Computed values

## irarsite (IrAsS) in P213
HSE06 results
B0: 192 GPa

## Ga3AlP2NAs in Pm
PET-OMAD-S (machine-learned potential) results
B0: 88 GPa

## pyrochlore In2Ir2O7
r²SCAN results
B0: 215 GPa

## ordered Al0.5Ga1.5SiO5 in Cm
PBEsol results
B0: 215 GPa